First-principles data

At the r²SCAN level, Sr2AuZn4Ga3 in P-4m2 shows a states at the Fermi level per eV per atom of its element (Sr 4d) of 0.76, a states at the Fermi level per eV per atom of its element (Au 5d) of 0.098, a states at the Fermi level per eV per atom of its element (Zn 3d) of 0.014, a states at the Fermi level per eV per atom of its element (Ga 4s) of 0.040 and a states at the Fermi level per eV per atom of its element (Ga 4p) of 0.62.